r2SCAN gives Ge2Sb2Se2Te3 (Cm) (-1.5% biaxial strain in the (100) plane) an E_strained − E_unstrained of 3.006 meV atom⁻¹ and an average in-plane stress (tensile positive) of -1.138 GPa.
SevenNet-0 (machine-learned potential) gives BaSrF4 (P4/nmm) (-0.5% biaxial strain in the (001) plane) an E_strained − E_unstrained of 0.336 meV atom⁻¹ and an average in-plane stress (tensile positive) of -0.561 GPa.
PET-MAD-S 1.6 (machine-learned potential) gives AlCu (R-3m) (+0.8% biaxial strain in the (10-10) plane) an E_strained − E_unstrained of 1.006 meV atom⁻¹ and an average in-plane stress (tensile positive) of 1.496 GPa.
rev-vdW-DF2 gives KLaRu2O6 (Amm2) (+1.5% biaxial strain in the (001) plane) an E_strained − E_unstrained of 6.026 meV atom⁻¹ and an average in-plane stress (tensile positive) of 5.016 GPa.
PBE gives CrSb2 (Fdd2) (-3% biaxial strain in the (010) plane) (remark: doubtful) an E_strained − E_unstrained of 21.02 meV atom⁻¹.
PET-MAD-S 1.6 (machine-learned potential) gives PbIn2O4 (Ama2) (+1.5% shear strain between [001] and [010]) an E_strained − E_unstrained of 0.117 meV atom⁻¹ and a shear stress of 0.156 GPa.
optB88-vdW gives Zn2AsBr (R3m) (+2.25% shear strain between [0001] and [1-100]) an E_strained − E_unstrained of 0.285 meV atom⁻¹ and a shear stress of 0.126 GPa.
SevenNet-0 (machine-learned potential) gives Ca2ScVO6 (I4/m) (-2% biaxial strain in the (001) plane) an E_strained − E_unstrained of 7.265 meV atom⁻¹ and an average in-plane stress (tensile positive) of -5.093 GPa.
Stillinger-Weber (force field) predicts that CdHgZn2Se4 (P3m1) (+2% biaxial strain in the (11-20) plane) has an E_strained − E_unstrained of 6.408 meV atom⁻¹ and an average in-plane stress (tensile positive) of 2.022 GPa.
PBE predicts that rutile TiO2 (+1.5% biaxial strain in the (001) plane, other dimensions held) has an E_strained − E_unstrained of 5.539 meV atom⁻¹ and an average in-plane stress (tensile positive) of 5.777 GPa.
PET-OMat-S+D3(BJ) (machine-learned potential) predicts that ordered GaSe0.75S0.25 (P3m1) (-1% biaxial strain in the (0001) plane) has an E_strained − E_unstrained of 1.822 meV atom⁻¹ and an average in-plane stress (tensile positive) of -1.273 GPa.
PBE predicts that Ba2PbHf3O9 (P4/mmm) (+1.5% biaxial strain in the (110) plane, other dimensions held) has an E_strained − E_unstrained of 7.153 meV atom⁻¹ and an average in-plane stress (tensile positive) of 5.348 GPa.
PBE+D3(BJ) gives HgCd7S6Te2 (P3m1) (+2% biaxial strain in the (0001) plane) an E_strained − E_unstrained of 5.745 meV atom⁻¹ and an average in-plane stress (tensile positive) of 1.672 GPa.
r2SCAN+rVV10 gives AuTeI (P21/c) (+3% biaxial strain in the (010) plane) (remark: doubtful: it includes the strain energy of another functional's geometry) an E_strained − E_unstrained of 4.490 meV atom⁻¹.
PET-OMat-S (machine-learned potential) gives TiNbMo2 (Imm2) (+2.4% biaxial strain in the (001) plane) an E_strained − E_unstrained of 12.54 meV atom⁻¹ and an average in-plane stress (tensile positive) of 4.651 GPa.
optB88-vdW predicts that ordered Mg0.5Zn0.5O (R-3m) (+4.5% uniaxial strain along [0001], other dimensions held) has an E_strained − E_unstrained of 19.30 meV atom⁻¹ and a σ_uniaxial (tensile > 0) of 13.65 GPa.
PET-OMat-S (machine-learned potential) gives Ta5Ge3 (I4/mcm) (+1.5% biaxial strain in the (001) plane) an E_strained − E_unstrained of 8.442 meV atom⁻¹ and an average in-plane stress (tensile positive) of 5.213 GPa.
PBE predicts that Sc5InN6 (P2/m) (-1% uniaxial strain along [010]) has an E_strained − E_unstrained of 1.400 meV atom⁻¹ and a σ_uniaxial (tensile > 0) of -3.651 GPa.
PET-MAD-S 1.6 (machine-learned potential) predicts that CdHgZnTe3 (P3m1) (-1.2% biaxial strain in the (0001) plane) has an E_strained − E_unstrained of 2.144 meV atom⁻¹ and an average in-plane stress (tensile positive) of -0.901 GPa.
PBEsol predicts that ordered InP0.5As0.5 (P-4m2) (-2% uniaxial strain along [001]) has an E_strained − E_unstrained of 1.755 meV atom⁻¹ and a σ_uniaxial (tensile > 0) of -0.985 GPa.
PET-OMAD-S (machine-learned potential) gives alpha-BiB3O6 (C2) (-2.4% uniaxial strain along [001]) an E_strained − E_unstrained of 2.517 meV atom⁻¹ and a σ_uniaxial (tensile > 0) of -2.917 GPa.
MACE-MPA-0 (machine-learned potential) gives ordered Hf0.5Ti0.5O2 (P21212) (+1.5% shear strain between [100] and [010]) an E_strained − E_unstrained of 0.840 meV atom⁻¹ and a shear stress of 1.559 GPa.
PBEsol gives KCd4P3 (R-3m) (-1.5% biaxial strain in the (0001) plane) an E_strained − E_unstrained of 4.114 meV atom⁻¹ and an average in-plane stress (tensile positive) of -1.919 GPa.
PBEsol predicts that D022 VPt3 (-3% uniaxial strain along [110], other dimensions held) (remark: doubtful) has an E_strained − E_unstrained of 22.67 meV atom⁻¹.
SevenNet-0 (machine-learned potential) gives theta-TaN (P-6m2) (+0.5% biaxial strain in the (0001) plane) an E_strained − E_unstrained of 0.965 meV atom⁻¹ and an average in-plane stress (tensile positive) of 2.807 GPa.
vdW-DF-cx gives a sheet of GeS2 (+3% uniaxial strain in its plane, at right angles to a shortest lattice vector) an E_strained − E_unstrained of 8.160 meV atom⁻¹ and an in-plane uniaxial stress (+ tensile, − compressive) of 2.051 N/m.
PET-OMat-S (machine-learned potential) gives Ru3Co (P-6m2) (-1% biaxial strain in the (0001) plane) an E_strained − E_unstrained of 4.673 meV atom⁻¹ and an average in-plane stress (tensile positive) of -5.911 GPa.
PET-MAD-S 1.6 (machine-learned potential) gives Sn3GeSi2N8 (Pm) (+2% biaxial strain in the (001) plane) an E_strained − E_unstrained of 8.340 meV atom⁻¹ and an average in-plane stress (tensile positive) of 4.843 GPa.
PET-OMAD-S (machine-learned potential) gives CuAu-ordered GaP0.5As0.5 (P-4m2) (+2% biaxial strain in the (100) plane, other dimensions held) an E_strained − E_unstrained of 8.830 meV atom⁻¹ and an average in-plane stress (tensile positive) of 3.173 GPa.
SevenNet-l3i5 (machine-learned potential) gives Hf3Zr3Ti2O16 (C2) (+1% biaxial strain in the (010) plane) an E_strained − E_unstrained of 1.892 meV atom⁻¹ and an average in-plane stress (tensile positive) of 2.465 GPa.
CHGNet 0.3.0 (machine-learned potential) predicts that ordered Ge0.125Si0.875C (P3m1) (+1.5% shear strain between [1-100] and [0001]) has an E_strained − E_unstrained of 0.318 meV atom⁻¹ and a shear stress of 0.632 GPa.
MACE-MPA-0 (machine-learned potential) gives CsCl-type CsH (Pm-3m) (+1.5% shear strain between [110] and [001]) an E_strained − E_unstrained of 0.109 meV atom⁻¹ and a shear stress of 0.081 GPa.